| Formula | Symmetry | System | Functional | Theoretical bandgap [eV] | measured |
|---|---|---|---|---|---|
| Ni3Sn-type Ti3In | - | - | HSE12s | 0.00 | - |
| Ca3InO | Pm-3m | at 4 GPa | WC | 0.00 | - |
| CdAlAsSe | R3m | -1% biaxial strain in the (0001) plane | B3PW91 | 2.27 | - |
| InP | P42/mnm | - | LDA | 0.71 | InP (zincblende, F-43m): band gap 1.34 eV (298 K, direct) |
| Y3C | R-3c | - | HSE06 | 0.00 | - |
| Ti2Co3NiAl6 | I4mm | at 6 GPa | HISS | 0.00 | - |
| rutile PbO2 | - | - | HSE06 | 0.37 | optical gap 1.7 eV (β) |
| ScZrNi2 | Amm2 | - | vdW-DF3-opt1 | 0.00 | - |
| TaMoSi3C5 | R3m | - | SG4 | 0.00 | - |
| FeB-type HfSi | - | - | r2SCAN+SOC | 0.00 | - |
| Pd4Si3Ge | Pm | - | r2SCAN+SOC | 0.00 | - |
| Hf2NbSe2Te4 | P3m1 | +1% uniaxial strain along [11-20] | TM | 0.00 | - |
| Sc2CuAgSn2S6 | Cm | +2% uniaxial strain along [100], other dimensions held | CAM-B3LYP | 4.06 | - |
| Mo3Al2Si4 | C2 | - | HSE06 | 0.00 | - |
| Sc2GaN3 | I4/mmm | +2% biaxial strain in the (001) plane, other dimensions held | HLE16 | 0.85 | - |
| MgCdSSe | P3m1 | +3% biaxial strain in the (0001) plane, other dimensions held | evGW0@r2SCAN | 2.53 | - |
| Cs3KPb4O6 | R3 | - | HSE06 | 2.57 | - |
| BaCd2O3 | P-3m1 | - | PBEsol+D3 | 0.67 | - |
| Li2MgGeTe4 | I-4 | +2% biaxial strain in the (001) plane | r2SCANh | 1.89 | - |
| Zn3TeS2 | I2_12_12_1 | - | HSE06 | 1.99 | - |
| cassiterite (SnO2) | - | +1.2% uniaxial strain along [001] | GW (G0W0 from r2SCAN) | 2.86 | unstrained SnO2 (tetragonal, P42/mnm): band gap 3.6 eV |
| Sn2AlNbO6 | Pmm2 | on the lattice of Pb2AlNbO6 | HSE06 | 2.27 | - |
| MnPtO4 | P-1 | - | vdW-DF-cx | 0.73 | - |
| HfZr2S3Se3 | P3m1 | - | MN12-SX | 1.53 | - |